DFT results

Formula, Case, Functional, Remark, Result
pristine Cu(111), "reaction C4H7O2* → C3H7* + CO2 at a full inhibitor layer of butanoic acid (bound by nPrCOOH → C4H7O2* + ½ H2; 6.1 per nm²), cell footprint 1.48 nm²", transition-state theory on rev-vdW-DF2//r2SCAN+rVV10, r2SCAN+rVV10 missed its lab check on layers' densities and losses; with estimated vibrations, Arrhenius activation energy of the forward reaction at 250 °C 2.71 eV; lg(k_forward/s⁻¹) at 250 °C -12.9; log10 of the back-reaction rate constant in s⁻¹ at 250 °C 9.0
bare TiN(100), "full inhibitor layer of phenylphosphonic acid (bound by PhPO3H2 → PC6H6O3* + ½ H2), 1.78 nm² cell, 4.5 molecules per nm²", RPBE//r2SCAN+rVV10, r2SCAN+rVV10 missed its lab check on layers' densities and losses; its electronic state is in doubt, total reaction energy of the layer divided by its number of molecules -1.03 eV